First-principles data

| formula | system | method | remark | shortest Si–N bond length [Å] | Si-N bond length (max) [Å] | distance from surface Si to the bonded F atom of the adsorbate [Å] |
|---|---|---|---|---|---|---|
| NH2/NH-terminated a-Si3N4 (4.3 NH2 nm⁻², 4.3 NH nm⁻²) | surface Si atom (bonded to 4 N, and to F of the adsorbate; 1.8 Å below the adsorbate-free surface's top heavy atom) beside reacted XeF2 (split into Xe (with no bond to the surface) and 2 × F (on Si)), surface coverage 0.86 nm⁻² | r²SCAN+rVV10 | one small patch, and a learned potential made the glass; the surface is metastable, as it has a lower form; other products may be lower | 1.76 | 1.95 | 1.65 |